Computed values

According to r2SCAN, the (001) surface of Ca2Pd9Hg (space group P4/mmm) has a γ_surf of 1.26 J m-2.
According to r2SCAN, HfTa2C2 (01-12) (space group P-3m1) has a γ_surf of 2.20 J m-2.
At the r2SCAN level, LaLu(BO3)2 (102) (space group Pmc2_1) (remark: may be polar) shows a γ_surf of 1.10 J m-2.
According to r2SCAN, the (110) surface of Fe3Co4Al (space group Im-3m) has a γ_surf of 2.64 J m-2.
According to r2SCAN+rVV10, the (13-41) surface of Pt2BP7F24 (space group R3m) has a γ_surf of 0.11 J m-2.
At the r2SCAN+rVV10 level, Bi3Mn2SbSeS7 (010) (space group Cm) shows a γ_surf of 0.62 J m-2.
According to r2SCAN, ZnTa2O6 (0001) (space group P-3) has a γ_surf of 0.42 J m-2.
According to r2SCAN, NiRhP6 (101) (space group C2/m) has a γ_surf of 1.10 J m-2.
According to r2SCAN+rVV10, CuGaTeSe (221) (space group Cc) has a γ_surf of 0.58 J m-2.
At the r2SCAN level, Ba2Sr2Ca2H7Cl4F (001) (space group Pmm2) shows a γ_surf of 0.19 J m-2.
At the r2SCAN level, the (001) surface of WP (space group I41md) shows a γ_surf of 1.92 J m-2.
According to r2SCAN, LaNiSi (103) (space group I4_1md) (no spin) has a γ_surf of 1.30 J m-2.